Simulation summary

With RPBE, we obtain for a Si3≡Si• dangling bond near the SiO₂/Si(001) interface, model 3 (0.8 Å into the Si from interface 2, total charge 0, reaction: Si• + H2O → Si-OH + H) (remark: one path at one site in one model; the bonds that change differ from those named; the released atom ends up bonded, not free; an end point may not be fully relaxed; the reactants have a lower arrangement; not checked against measurements) a forward reaction barrier of 0.89 eV.